Computed values

In₈PAs₃Sb₄ (Pm)
functional: B3LYP
calculated HOMO-LUMO gap: 0.195 eV

OsGa₂ (Fddd), (001) surface plane, slab thickness = 6.5 Å
functional: WC
work function: 4.7 eV

MnFeB₂ (Amm2), (010) surface plane, slab thickness = 4.3 Å
functional: r²SCAN
density of states within about 0.2 eV of the Fermi energy: 0.339 states/eV per atom
spin polarization around the Fermi energy: 27.50 %
largest atomic spin magnetic moment: 3.339 Bohr magnetons

Hg₂Al₅In₃Sb₈Te₂ (Pm)
functional: GGA-PBEsol
hole effective mass (harmonic mean over directions): 0.082 m₀
formation energy referenced to the R3m phases of HgIn₄Sb₄Te and HgAl₄Sb₄Te: 5.032 meV atom⁻¹